{"formula": "BCa3O3Sb", "sg": "P6_3/mmc, No. 194", "case": "(11-28)-oriented surface", "xc": "r²SCAN", "surface energy [J/m2]": 0.91}
{"formula": "Ga3Ge2O14Sr3Ta", "sg": "P321, No. 150", "case": "(11-21)-oriented surface", "xc": "r²SCAN", "surface energy [J/m2]": 1.08}